PBEsol gives rock-salt CaSe (Fm-3m) (+3.38% shear strain between [001] and [110]) a mean nearest-neighbour (NN) spacing of 2.938 Å, a shortest Ca–neighbor distance in the first coordination shell of 2.938 Å and a maximum first-shell Ca–neighbour separation r_max of 2.938 Å.
PBE+D3(BJ) predicts that Sn2S2SeTe (P3m1) (+2.25% shear strain between [11-20] and [1-100]) has a mean nearest-neighbour (NN) spacing of 2.683 Å, a shortest Te–neighbor distance in the first coordination shell of 2.919 Å and a maximum first-shell Te–neighbour separation r_max of 2.926 Å.
PBEsol gives Mo6C5 (C2/m) (+3% uniaxial strain along [100], other dimensions held) a mean nearest-neighbour (NN) spacing of 2.062 Å, a shortest C–neighbor distance in the first coordination shell of 1.988 Å and a maximum first-shell C–neighbour separation r_max of 2.237 Å.
PBE gives Pb3ZrTi2O9 (P4mm, No. 99) (+3% uniaxial strain along [110], other dimensions held) a mean nearest-neighbour (NN) spacing of 2.042 Å, a shortest O–neighbor distance in the first coordination shell of 1.734 Å and a maximum first-shell O–neighbour separation r_max of 2.095 Å.
r2SCAN predicts that ordered W0.5Mo0.5 (R3, No. 146) (-3.6% biaxial strain in the (10-10) plane, other dimensions held) has a mean nearest-neighbour (NN) spacing of 2.525 Å, a shortest W–neighbor distance in the first coordination shell of 2.447 Å and a maximum first-shell W–neighbour separation r_max of 3.082 Å.
PBE predicts that an atomically thin sheet of germanium monoselenide (-1.5% biaxial strain in its plane) has a mean nearest-neighbour (NN) spacing of 2.543 Å, an out-of-plane distance between the outermost atoms of 2.655 Å, a shortest Se–neighbor distance in the first coordination shell of 2.543 Å and a maximum first-shell Se–neighbour separation r_max of 2.656 Å.
PBE predicts that HgCd2SeTe2 (I-4m2) (on the lattice of HgZn2SeTe2) has a mean nearest-neighbour (NN) spacing of 2.659 Å and an average distance from the Cd site to its 4 nearest neighbors of 2.657 Å.
PBE+D3(BJ) predicts that ZrPtSe4 (P2/m) (+3.38% shear strain between [001] and [010]) has a mean nearest-neighbour (NN) spacing of 2.582 Å, a shortest Zr–neighbor distance in the first coordination shell of 2.663 Å and a maximum first-shell Zr–neighbour separation r_max of 2.693 Å.
PBEsol gives GaCl2 (Pnna) (+3% biaxial strain in the (001) plane, other dimensions held) a mean nearest-neighbour (NN) spacing of 2.324 Å, a shortest Cl–neighbor distance in the first coordination shell of 2.188 Å and a maximum first-shell Cl–neighbour separation r_max of 2.197 Å.
Experimentally, PtPb (P63/mmc) has a = 4.258, c = 5.467 Å (anti-NiAs type, 298 K). PBE predicts that PtPb (P6_3/mmc, No. 194) has a mean nearest-neighbour (NN) spacing of 2.833 Å, a unit-cell edge length a of 4.393 Å, a c of 5.551 Å and an average distance from the Pb site to its 6 nearest neighbors of 2.891 Å.
r2SCAN gives CaTiMoO6 (P312, No. 149) (+2% uniaxial strain along [0001], other dimensions held) a mean nearest-neighbour (NN) spacing of 1.978 Å, a shortest Mo–neighbor distance in the first coordination shell of 1.918 Å and a maximum first-shell Mo–neighbour separation r_max of 1.918 Å.
PBE+D3(BJ) gives Ga4SeS3 (P3m1) (+1.6% biaxial strain in the (0001) plane, other dimensions held) a mean nearest-neighbour (NN) spacing of 2.404 Å, a shortest Ga–neighbor distance in the first coordination shell of 2.383 Å and a maximum first-shell Ga–neighbour separation r_max of 2.463 Å.
PBE+D3(BJ) gives WHfS4 (R3m, No. 160) (on the lattice of WMoS4) a mean nearest-neighbour (NN) spacing of 2.435 Å and an average distance from the Hf site to its 6 nearest neighbors of 2.468 Å.
PBE+D3(BJ) gives Sn2CdO3 (Cmm2, No. 35) (on the lattice of Sn2CuO3) a mean nearest-neighbour (NN) spacing of 2.190 Å and an average distance from the Cd site to its 4 nearest neighbors of 2.256 Å.
rev-vdW-DF2 predicts that an atomically thin sheet of GeSc2Se2Te2 (+0.5% biaxial strain in its plane) has a mean nearest-neighbour (NN) spacing of 2.761 Å, an out-of-plane distance between the outermost atoms of 10.53 Å, a shortest Sc–neighbor distance in the first coordination shell of 2.799 Å and a maximum first-shell Sc–neighbour separation r_max of 2.849 Å.
PBE+D3(BJ) predicts that HfSnSSe3 (P3m1, No. 156) (+3% biaxial strain in the (0001) plane, other dimensions held) has a mean nearest-neighbour (NN) spacing of 2.680 Å, a shortest S–neighbor distance in the first coordination shell of 2.578 Å and a maximum first-shell S–neighbour separation r_max of 2.578 Å.
r2SCAN gives Zr2TiMoN4 (I-4m2, No. 119) (+2% biaxial strain in the (001) plane, other dimensions held) a mean nearest-neighbour (NN) spacing of 2.183 Å, a shortest Mo–neighbor distance in the first coordination shell of 2.216 Å and a maximum first-shell Mo–neighbour separation r_max of 2.276 Å.
PBE gives Rb2WF4Cl2 (P4/mmm) (on the lattice of K2WF4Cl2) a mean nearest-neighbour (NN) spacing of 2.483 Å and an average distance from the Rb site to its 8 nearest neighbors of 3.184 Å.
PBE predicts that CuAu-ordered GaSb0.5As0.5 (P-4m2, No. 115) (+3.38% shear strain between [110] and [001]) has a mean nearest-neighbour (NN) spacing of 2.552 Å, a shortest Ga–neighbor distance in the first coordination shell of 2.523 Å and a maximum first-shell Ga–neighbour separation r_max of 2.666 Å.
PBEsol predicts that K4AgAuSbAs (Cm, No. 8) (+1.5% biaxial strain in the (001) plane, other dimensions held) has a mean nearest-neighbour (NN) spacing of 3.006 Å, a shortest Ag–neighbor distance in the first coordination shell of 2.531 Å and a maximum first-shell Ag–neighbour separation r_max of 2.675 Å.
PBEsol gives a sheet of WTaSe2Te2 a mean nearest-neighbour (NN) spacing of 2.627 Å, an out-of-plane distance between the outermost atoms of 4.013 Å, a unit-cell edge length a of 3.291 Å, a length of lattice vector b of 6.228 Å and an average distance from the Ta site to its 8 nearest neighbors of 2.747 Å.
r2SCAN gives PbSnSe2 (R-3m, No. 166) (+3.6% uniaxial strain along [11-20], other dimensions held) a mean nearest-neighbour (NN) spacing of 3.034 Å, a shortest Sn–neighbor distance in the first coordination shell of 3.018 Å and a maximum first-shell Sn–neighbour separation r_max of 3.076 Å.
PBEsol gives carborundum (P3m1, No. 156) (+3.38% shear strain between [0001] and [1-100]) a mean nearest-neighbour (NN) spacing of 1.877 Å, a shortest Si–neighbor distance in the first coordination shell of 1.875 Å and a maximum first-shell Si–neighbour separation r_max of 1.899 Å.
PBEsol gives Pt2Co3Ni3 (P4mm, No. 99) (on the lattice of Fe2Co3Ni3) a mean nearest-neighbour (NN) spacing of 2.453 Å and an average distance from the Pt site to its 12 nearest neighbors of 2.465 Å.